r2SCAN+SOC run on molybdenum monophosphide (P3m1, trigonal), copper dopant on a molybdenum site, site fraction 1/18 (remark: doubtful: it includes the strain energy of another functional's geometry) finished: substitutional energy = 2.47 eV
r2SCAN+D3(BJ) run on InAlSe3 (R3m) finished: formation energy per atom = -0.82 eV/atom
HSE06 run on NdSF (P4/nmm, tetragonal) finished: calculated VBM–CBM gap = 2.09 eV; vs measured: optical gap = 2.6 eV (tetragonal, PbFCl type, diffuse reflectance)
HISS run on indium orthoniobate (P2/c, monoclinic), manganese dopant on an indium site, site fraction 1/4 finished: calculated highest occupied to lowest unoccupied eigenvalue gap = 3.258 eV, total magnetization of the cell = 4 μB, maximum site-projected spin moment = 3.560 μB
SevenNet-l3i5 (machine-learned potential) run on Pr₂SOTe (F222, orthorhombic) finished: volume per atom = 25.5 Å³/atom
r2SCAN+rVV10 run on Zn₂Al₃ (P3̄m1, trigonal), neutral zinc-on-aluminum antisite defect (next to 6 Al and 6 Zn), 35-site supercell, μ_Al at the Al-rich limit finished: defect formation energy = -0.06 eV
LDA run on (101̄1)-oriented Ti₄Ir₂Co surface (R3̄m, rhombohedral), slab thickness = 10.9 Å (remark: doubtful: it includes the strain energy of another functional's geometry) finished: E_surf = 2.48 J/m2
r2SCAN run on (100)-oriented Ca₂CuFeO₃S surface (P4/nmm, tetragonal), slab thickness = 9.4 Å finished: work function Φ = 3.52 eV
r2SCAN+SOC run on NbTi₂Te₅Se (Cm, monoclinic) (remark: doubtful: it includes the strain energy of another functional's geometry) finished: energy of mixing ΔE_mix (reference states: NbTi₂Te₆ and NbTi₂Se₆, both in space group C2/m) = -0.654 meV per atom
BEEF-vdW run on Co₅Pd₃ (P3m1, trigonal) finished: magnetic moment = 1.21 μ_B/atom
r2SCAN+rVV10 run on Y₆S₃Te₂Se₄ (P1, triclinic) (remark: doubtful: it includes the strain energy of another functional's geometry) finished: formation energy per atom = -2.08 eV/atom
MS-PBEl run on W3Mo4 (I4/mmm), neutral Mo vacancy (site 2 of 2), 35-atom cell, Mo-rich (remark: doubtful: it includes the strain energy of another functional's geometry) finished: defect formation energy = 3.51 eV